Simulation summary

PBEsol gives cubic Ba₂UMnS₆ (Fm3̄m, No. 225) a lattice constant a of 9.828 Å, a density of 5.318 g/cm³ and a mean distance to the nearest neighbour of 2.623 Å. r2SCAN gives orthorhombic PbSi₅Ge₆ (C222, No. 21) a hole mass (harmonic mean over directions) of 0.120 m_e. LDA predicts that hexagonal yttrium disilicide (P6/mmm, No. 191) ([11̄00]–[112̄0] shear strain: +1.12%) (remark: doubtful: the k-mesh, or the interpolation on it, may be too coarse) has an energy relative to the unstrained cell of -0.362 meV/atom and a shear stress of -0.422 GPa. GAM gives orthorhombic Ni₃Fe (Pmmn, No. 59) ((001) in-plane biaxial strain of -1%) a net magnetic moment of 1.20 μB per atom. As measured, unstrained Ni3Fe (Cu3Au type, Pm-3m) has a saturation moment per atom of 1.2 μB (ordered, approximate). HSE06 predicts that hexagonal Sc₃RuGa₂Zn₃ (P6̄2m, No. 189) has a formation energy of -0.46 eV per atom. LAK predicts that tetragonal FeAlSn (I4mm, No. 107) (under biaxial strain of +2.25% in the (001) plane, other dimensions fixed) has a net magnetic moment of 0.64 μB per atom. MS1 gives cubic Ag₇In (Fm3̄m, No. 225) a density of states within about 0.2 eV of the Fermi level of 0.200 states/eV per atom. WC predicts that TiSn2S6 (P-31m) has a calculated band gap of 0.00 eV. PBEsol gives Ag3BiSe4 (C2/m) a lattice constant a of 10.95 Å, a lattice constant b of 7.879 Å, a lattice constant c of 4.118 Å, a density of 7.934 g/cm³, a mean distance to the nearest neighbour of 2.660 Å and a β of the conventional cell of 90.47 °. r2SCAN gives orthorhombic Co₃PdPtNi₃ (Fmmm, No. 69) a volume of 12.0 Å³ per atom. vdW-DF2 predicts that monoclinic Ba₂LaIrO₆ (C2/m, No. 12) has a density of states within about 0.2 eV of the Fermi level of 0.382 states/eV per atom, a spin polarisation near the Fermi level of -89.64 % and a largest spin moment on one atom of 1.097 μB. HSE06 predicts that monoclinic Lu₂ScAlO₆ (C2/m, No. 12) has a mean electron effective mass of 0.53 electron masses.